Simulation summary

Within r2SCAN, LiRhZn₂ (space group Fm3̄m, no. 225) is found to have a modulus of elasticity in shear of 39 GPa and a Young's modulus (Y) of 105 GPa.
Within HSEsol, KLiCd3S4 (space group R3m) is found to have a calculated energy band gap of 2.42 eV.
Within r2SCAN, CsAuF6 (space group R-3) is found to have a calculated minimum vertical gap between the valence and conduction bands of 2.94 eV.
Ti₂MnCu (space group P4/mmm, no. 123) was studied in r2SCAN, where its formation enthalpy equals -0.13 eV per atom.
Within r2SCAN, the Re₃Tc (101̄0) surface (space group P6₃/mmc, no. 194) is found to have a work function Φ of 4.60 eV.
Within r2SCAN, Cs₃TiF₇ (space group P4/mbm, no. 127) is found to have a formation enthalpy of -3.43 eV per atom.
Within r2SCAN, 2H-SiC is found to have a formation enthalpy of -0.29 eV per atom. When SiC (β, cubic, F-43m) is measured, the formation enthalpy is -65.3 kJ/mol (298 K).
AlBO₃ (space group C2/m, no. 12) was studied in r2SCAN, where its total magnetic moment per atom equals 0.00 Bohr magnetons per atom.
YPt2Si2 (space group P4/nmm) was studied in PBEsol, where its V/N equals 16.9 A^3/atom.
Within r2SCAN, Na4LiAu3O4 (space group Pmn21) is found to have a total magnetic moment per atom of 0.00 Bohr magnetons per atom.
PdPS (space group Cmc21) was studied in HSE06, where its calculated minimum vertical gap between the valence and conduction bands equals 1.68 eV. Measurements on PdPS (Pbcn) find an optical gap of 1.38 eV (single crystal, 298 K, optical transmission).
Within HSE06+D3, TlLuS₂ (space group R3̄m, no. 166) is found to have a formation enthalpy of -1.66 eV per atom.
HfZrBr₄ (space group P2₁/m, no. 11) was studied in r²SCAN+rVV10, where its V/N equals 25.6 A^3/atom.
Cs₂ZrF₆ (space group P3̄m1, no. 164) (element: Cs) was studied in r2SCAN, where its average screening-induced shift of the cesium 3d5/2 level equals 1.93 eV.
Within PBE, Ba₆EuS₇ (space group R3̄, no. 148) is found to have a formation enthalpy of -2.12 eV per atom.
Within r2SCAN, Zr₂BeC₂ (space group R3m, no. 160) is found to have a formation enthalpy of -0.79 eV per atom.